Formula	Symmetry	System	Theory	Remark	Vacuum work function [eV]
tetragonal MoNb3CN2(100) surface	I4mm	4.4 Å film	GGA-PBEsol	-	3.62
hexagonal AgCo(11-20) surface	P-6m2	9.3 Å film	GGA-PBE	-	3.96
TaC	-	(001) film, about 9 Å thick	GGA-PBEsol	-	3.61
W2MoSi6	C2/m	(001) surface, 17.9 Å film	AM05	-	4.01
LiAg2Cd	Fm-3m	(110) surface, 4.6 Å film	PBEsol+D3(BJ)	-	3.75
zincblende cobalt mononitride(110) surface	-	9.0 Å film	vdW-DF-cx	-	5.06
CdI2-type rhodium ditelluride(10-10) surface	-	13.5 Å film	GGA-PBEsol	-	4.72
yttrium monochloride (YCl)	-	sulfur substitutional on chlorine in a sheet, 5.56% S	GGA-PBEsol	doubtful	4.54
tungsten (W)	-	(111) surface slab, about 7 Å thick, with Nb for the outermost W	optB86b-vdW	-	3.69
Ti2NCl	P-6m2	(11-20) surface, 7.5 Å film	GGA-PBE	-	3.31
tetragonal TaZrC2(110) surface	P4/mmm	6.9 Å film	GGA-PBE	-	3.30
CoNiSi2	Pmc21	(110) surface, 11.0 Å film	GGA-PBE	-	4.50